Simulation summary

We ran LDA on Cu2SSe [P3m1, No. 156] (ε_[11-20] = -1.5%, uniaxial) and found that its electronic density of states near the Fermi level (within about 0.4 eV) is 0.326 states/eV per atom.

We ran r2SCAN on TiN (titanium nitride) [P-6m2, No. 187] and found that its electronic density of states near the Fermi level (within about 0.2 eV) is 0.429 states/eV per atom, its mean Fermi speed is 2.964 10⁵ m/s, its spin polarization ratio near the Fermi energy is 36.15 % and its largest on-site spin moment is 0.662 μB.

We ran MACE-MPA-0 (machine-learned potential) on WMoB2 [I-4m2] and found that its ΔH_f is -0.45 eV atom⁻¹.

We ran GW (G0W0 from PBE) on 2H-S2Sn [P-3m1, No. 164] (under biaxial strain of -1.6% in the (0001) plane) and found that its theoretical E_g^dir is 2.685 eV. In experiments on unstrained S2Sn (CdI2 type (C6), P-3m1), the smallest direct gap is 2.88 eV (direct transition, optical absorption).

We ran SCAN on CoAg [P-6m2] (spins ferromagnetic) and found that its ΔH_f is 0.40 eV atom⁻¹.

We ran MS2 on H2KLiTe2 [Pm, No. 6] (remark: doubtful) and found that its hole effective mass (harmonic mean over directions) is 0.896 m_e.

We ran HSE06@PBE on GeO8Pb7 [Cm, No. 8] (constrained to the Sn7GeO8 lattice) and found that its theoretical E_g^dir is 1.997 eV.

When KLaZr2O6 [Pmm2] is calculated with SevenNet-0 (machine-learned potential), the bulk modulus B_0 is 127 GPa.

When Sc4InN5 (scandium indium nitride) [R-3m, No. 166] (under biaxial strain of +2% in the (0001) plane) is calculated with LDA (remark: doubtful), the strain energy E_s is 12.97 meV per atom.

When BaSrCa2Ti4O12 [I4/mmm] is calculated with PBE0+D3(BJ)-ATM, the theoretical E_g^dir is 4.037 eV.

When C6Si5Sn [Cm, No. 8] (under biaxial strain of -2% in the (001) plane) is calculated with PBE, the electron effective mass is 0.29 m_e.

We ran PBEsol on NaTa3O8 [Pmmn] (+2.4% uniaxial strain along [010], other dimensions held) and found that its mean nearest-neighbor separation is 1.910 Å, its shortest bond length from Ta to its first coordination sphere is 1.773 Å and its longest Ta bond length in the first coordination shell is 2.035 Å.